Ag₂HgGeSe₄ [I4̄, tetragonal] by HSE06 with spin-orbit coupling → E_g,dir − E_g (HSE06+SOC) 0.00 eV, decrease in the HSE06 bandgap on including SOC 0.10 eV
NiHf₂S₄ [C2/m, monoclinic] by HSE06 with spin-orbit coupling → E_g,dir − E_g (HSE06+SOC) 0.00 eV, decrease in the HSE06 bandgap on including SOC 0.01 eV
Be₃AlAsTe₃ [P3m1, trigonal] by HSE06 with spin-orbit coupling → E_g,dir − E_g (HSE06+SOC) 0.31 eV, decrease in the HSE06 bandgap on including SOC 0.28 eV
Be₂GeSiAs₄ [P2₁, monoclinic] by HSE06 with spin-orbit coupling → E_g,dir − E_g (HSE06+SOC) 0.31 eV, decrease in the HSE06 bandgap on including SOC 0.11 eV